Compound & Symmetry & Case & Functional & Remark & Result \\
\hline
beta-N4Si3 & - & carbon interstitial (C_i), net magnetization 0 μB (q = +2), 1 μB (q = +1) & HSE06 & such values missed their lab check & relaxation energy (charge +2, from the geometry of charge +1) 1.01 eV; Huang Rhys factor (charge +2, from the geometry of charge +1) 21; effective phonon energy (charge +2, along the +2/+1 configuration coordinate) 41 meV; relaxation energy (charge +1, from the geometry of charge +2) 1.55 eV; Huang Rhys factor (charge +1, from the geometry of charge +2) 29; effective phonon energy (charge +1, along the +2/+1 configuration coordinate) 48 meV \\
diamond cubic Si & - & substitutional cobalt dopant (Co_Si), net magnetization 2 μB (q = -1), 3 μB (q = -2) & DD-r²SCAN & such values missed their lab check & relaxation energy (charge -1, from the geometry of charge -2) 0.12 eV; Huang Rhys factor (charge -1, from the geometry of charge -2) 5.9; effective phonon energy (charge -1, along the -1/-2 configuration coordinate) 20 meV; relaxation energy (charge -2, from the geometry of charge -1) 0.12 eV; Huang Rhys factor (charge -2, from the geometry of charge -1) 6.1; effective phonon energy (charge -2, along the -1/-2 configuration coordinate) 20 meV \\
wurtzite GaN & P63mc & gallium vacancy (V_Ga), net magnetization 3 μB (q = 0), 2 μB (q = -1) & HISS & the spin is unsure; such values missed their lab check & relaxation energy (charge 0, from the geometry of charge -1) 0.68 eV; Huang Rhys factor (charge 0, from the geometry of charge -1) 16; effective phonon energy (charge 0, along the 0/-1 configuration coordinate) 37 meV; relaxation energy (charge -1, from the geometry of charge 0) 0.71 eV; Huang Rhys factor (charge -1, from the geometry of charge 0) 16; effective phonon energy (charge -1, along the 0/-1 configuration coordinate) 39 meV \\
m-HfO2 & - & bromine at the oxygen position (Br_O), O sublattice position coordinated by 3 Hf atoms, mean separation 2.08 Å, total spin magnetization 1 μB (charge state +2), 0 μB (charge state +1) & r2SCAN & it has rearranged away from the named sites; one charge is never the lowest (negative U); from an extrapolated curve; such values missed their lab check & relaxation energy (charge +2, from the geometry of charge +1) 0.85 eV; Huang Rhys factor (charge +2, from the geometry of charge +1) 33 \\
alpha-quartz SiO2 & P3221 & As on Si's site, net spin 0 μB at charge +1 and 1 μB at charge 0 & HISS & one charge is never the lowest (negative U); such values missed their lab check & relaxation energy (charge +1, from the geometry of charge 0) 3.16 eV; Huang Rhys factor (charge +1, from the geometry of charge 0) 93; effective phonon energy (charge +1, along the +1/0 configuration coordinate) 31 meV; relaxation energy (charge 0, from the geometry of charge +1) 2.75 eV; Huang Rhys factor (charge 0, from the geometry of charge +1) 70; effective phonon energy (charge 0, along the +1/0 configuration coordinate) 36 meV \\
4H-CSi & P63mc & technetium at the silicon position (Tc_Si), k configuration on the Si sublattice, M(q = +1) = 2 μ_B, M(q = 0) = 1 μ_B & HSE06 & such values missed their lab check & relaxation energy (charge +1, from the geometry of charge 0) 0.26 eV; Huang Rhys factor (charge +1, from the geometry of charge 0) 4.1; effective phonon energy (charge +1, along the +1/0 configuration coordinate) 51 meV; relaxation energy (charge 0, from the geometry of charge +1) 0.25 eV; Huang Rhys factor (charge 0, from the geometry of charge +1) 4.0; effective phonon energy (charge 0, along the +1/0 configuration coordinate) 50 meV \\
hexagonal La2O3 & - & lanthanum vacancy (V_La), net spin moment: 1 μB for charge 0, 0 μB for charge -1, metastable defect configuration for charge -1 & HISS & the same atoms are lower as another defect; such values missed their lab check & relaxation energy (charge 0, from the geometry of charge -1) 1.51 eV; Huang Rhys factor (charge 0, from the geometry of charge -1) 48; effective phonon energy (charge 0, along the 0/-1 configuration coordinate) 28 meV; relaxation energy (charge -1, from the geometry of charge 0) 1.64 eV; Huang Rhys factor (charge -1, from the geometry of charge 0) 50; effective phonon energy (charge -1, along the 0/-1 configuration coordinate) 30 meV \\
monoclinic GaInO4Zn & P2/m & native gallium interstitial (Ga_i), ordered cation arrangement, net magnetization 1 μB (q = +2), 0 μB (q = +1), local-minimum rather than ground-state structure for q = +1 & DD-r²SCAN & one charge is never the lowest (negative U); the same atoms are lower as another defect; such values missed their lab check & relaxation energy (charge +2, from the geometry of charge +1) 0.99 eV; Huang Rhys factor (charge +2, from the geometry of charge +1) 20; effective phonon energy (charge +2, along the +2/+1 configuration coordinate) 44 meV; relaxation energy (charge +1, from the geometry of charge +2) 0.71 eV; Huang Rhys factor (charge +1, from the geometry of charge +2) 15; effective phonon energy (charge +1, along the +2/+1 configuration coordinate) 40 meV \\
α-Al2O3 & R-3c & cobalt interstitial (Co_i), net magnetization 0 μB (q = -1), 1 μB (q = -2) & HSE06 & a lower electronic state was found; from an extrapolated curve; such values missed their lab check & relaxation energy (charge -2, from the geometry of charge -1) 2.86 eV \\
bixbyite In2O3 & - & native oxygen interstitial (O_i), net magnetization 1 μB (q = +1), 0 μB (q = 0) & HSE06 & from an extrapolated curve; such values missed their lab check & relaxation energy (charge +1, from the geometry of charge 0) 1.19 eV; Huang Rhys factor (charge +1, from the geometry of charge 0) 33 \\